Compound; System; Method; Remark; C_Q(⁷¹Ga) [MHz]; EFG tensor asymmetry
amorphous InGaZnO4 (cooled at 3 K/ps); "Ga atom (bonded to 4 O; 3.88 Å from the defect) at interstitial H (charge +1; as a hydroxyl; nearest metals Zn at 2.4 Å, In at 2.6 Å, In at 2.7 Å, Zn at 2.9 Å and Zn at 3.0 Å)"; DFT-r2SCAN; "such values missed their lab check; a learned potential made the glass"; 10.1; 0.57